Computed values

1. diamond cubic Si, pair made of platinum on a lattice site and an interstitial lithium atom (Pt_Si–Li_i), charge 0, Cs but nearly C3v symmetry: r²SCAN (remark: the ground state's spin is unsure; may depend on the cell's size and k-points) average distance between the defect Li atom and 3 neighboring Si atoms 2.448 Å, total magnetic moment (spin contribution) 1 μB
2. monoclinic HfO2(001) between TaN(001) electrodes, N atom (bonded to 1 Al at 1.86 Å and 3 Ta at 2.11 to 2.34 Å; bonded to the added Al; in the electrode's outer plane) at Al on Ta's site (0.3 Å outside the electrode's outer plane) in a stack: r²SCAN (remark: one small model of the interface; the stack has a lower, rebuilt form; includes a wider rearrangement of the stack) Bader charge on N in the ground state -1.92 e